Task: estimate the HSE06 result for iron on the hafnium site in monoclinic HfO$_2$ (charge -2, spin 2, about C1 symmetry, nucleus: O with 3 Hf at 2.09 to 2.15 Å, 2.45 Å from the atom with the most spin).
Answer: ¹⁷O A-tensor eigenvalue of smallest magnitude -3.42 MHz, ¹⁷O principal hyperfine coupling constant (middle by magnitude) -3.75 MHz, oxygen-17 hyperfine interaction tensor eigenvalue farthest from zero -7.66 MHz and core contribution to the ¹⁷O Fermi contact term 0.64 MHz

Task: estimate the HSE06 result for the aluminum-vacancy pair ($\mathrm{Al_{Si}}$–$\mathrm{V_{O}}$) in α-quartz SiO$_2$ in No. 154 (charge 0, spin 1/2, about C1 symmetry, nucleus: O with 2 Si at 1.60 to 1.62 Å, 1.6 Å from the atom with the most spin, the higher in isotropic coupling's size of 2 such) (remark: this charge is never the stable one).
Answer: ¹⁷O A-tensor eigenvalue of smallest magnitude -65.1 MHz, ¹⁷O principal hyperfine coupling constant (middle by magnitude) -65.8 MHz, oxygen-17 hyperfine interaction tensor eigenvalue farthest from zero -90.9 MHz and core contribution to the ¹⁷O Fermi contact term 5.36 MHz

Task: estimate the HSE06 result for the carbon-vacancy pair ($\mathrm{C_{Al}}$–$\mathrm{V_{Al}}$) in alpha-Al$_2$O$_3$ (charge +3, spin 5/2, about C1 symmetry, nucleus: O with 4 Al at 1.87 to 1.98 Å, 4.9 Å from the atom with the most spin, mean of 2 alike).
Answer: ¹⁷O A-tensor eigenvalue of smallest magnitude -0.47 MHz, ¹⁷O principal hyperfine coupling constant (middle by magnitude) -0.72 MHz, oxygen-17 hyperfine interaction tensor eigenvalue farthest from zero -15.5 MHz and core contribution to the ¹⁷O Fermi contact term 4.14 MHz